Crystal	Symmetry	System	Theory	Remark	Result
β-Si3N4 (0001) with surface densities of 6.0 nm⁻² for NH2 and 6.0 nm⁻² for NH	-	Cl atom (in Cl2H3N2Si; bonded to Si; one of 2 alike) of the adsorbed product of the step N-SiCl3* + N2H4 → N-SiCl2(NHNH2)* + HCl (earlier: SiCl4 binds at N-H and loses Cl as HCl), 0.67 nm⁻² coverage	r2SCAN ΔSCF on r2SCAN+rVV10 geometries	its lab check passed, but had no case like this; the product may have lower forms	Cl 2p3/2 binding energy (referenced to the vacuum level of the adsorbate-free surface, calibrated to one measured line) 204.22 eV
the reactant complex of the gas-phase silylation GaF3 + Si2Cl6 → Ga(SiCl3)F2 + SiCl3F	-	singlet	ωB97X-D3(BJ)	-	distance between the Ga and F atoms whose bond is broken in the reaction 1.77 Å; Ga–F Mayer BO (bond cleaved in the reaction) 0.86; internuclear distance R(Si-Si) of the bond that undergoes scission 2.33 Å; Mayer bond index of the scissile Si–Si bond 0.89; gallium–silicon distance for the bond that the reaction forms 3.48 Å; Mayer bond order of the Ga–Si bond formed in the reaction 0.00
aminated monoclinic HfO2(001), with 3.8 bridging NH2 and 3.8 bridging OH per nm²	-	Xe atom (no bond to the surface) of reacted XeF2 (split into Xe (with no bond to the surface) and 2 × F (on Hf)), coverage 0.95 per nm²	PBEsol ΔSCF on r2SCAN+rVV10 geometries	not checked against measurements; the surface is metastable, as it has a lower form; other products may be lower	Xe 3d5/2 binding energy shift relative to Xe bonded to 2 F in gas-phase XeF2 -4.54 eV
a single Pt adatom at a close-packed step of Rh(100)	-	-	transition-state theory on RPBE with PBEsol's prefactor	the same calculation in r2SCAN+rVV10 missed its lab check on barriers	single-path rate of terrace migration by hopping at 25 °C 0.00061 s⁻¹; single-path rate of terrace migration by hopping at 100 °C 0.82 s⁻¹; single-path rate of terrace migration by hopping at 250 °C 3000 s⁻¹; single-path rate of terrace migration by hopping at 400 °C 280000 s⁻¹
alpha-Al2O3	R-3c	Pt on Al's site, charge -2, spin 1/2, about C1 symmetry, nucleus: O with 4 Al at 1.86 to 1.99 Å, 2.82 Å from the atom with the most spin	r2SCAN on HSE06 geometries	this charge is never the stable one	¹⁷O quadrupole coupling constant 2.45 MHz; Voronoi spin population of the atom 0.005 electrons
amorphous HfOF2 model	-	reaction Hf* + F* + HNMe2(g) → Hf(NMe2)* + HF(g) at a top Hf atom (originally bonded to 6 F), 1.39 nm² surface cell	rev-vdW-DF2//r2SCAN+rVV10	not checked against measurements; one site of one small amorphous model	reaction energy ΔE for taking up the ligand 0.86 eV
loss of one F atom from adsorbed MoF5 to the Mo(110) surface, leaving MoF4* and F*, at a NH precoverage of 10.7 per nm²	-	surface cell area 1.12 nm²	rev-vdW-DF2	this method missed its lab check on clean surfaces' barriers; the layer rearranges into a higher form than its reference, and a lower one may exist; an adsorbed state may be short-lived; it may split as it lands; the barrier may be too high, as the path starts above the reactants' lowest state; the saddle has no imaginary mode on a rigid slab	activation barrier relative to the adsorbed reactant 0.61 eV
α-cristobalite SiO2(101) surface with 4.9 single silanol groups/nm²	-	reaction La-O-H* + Zr(NMe2)4 → La-O-Zr(NMe2)3* + HNMe2 (next cycle's ligand exchange; following O-H* + LaCp3 → O-La(C5H5)2* + CpH and then O-La(C5H5)2* + H2O → O-La(C5H5)(OH)* + CpH and then O-La(C5H5)(OH)* + H2O → O-La(OH)2* + CpH; the grafted La is bonded to two O and two OH of the surface), 1.63 nm² supercell	HSE06-D3(BJ)//r2SCAN+rVV10	not checked against measurements; the starting surface has a lower form	energy of the separated products relative to the separated reactants -1.92 eV; reaction energy ΔE_r before product desorption, referenced to the separated reactants -2.92 eV; ΔE_des (gaseous product) 1.00 eV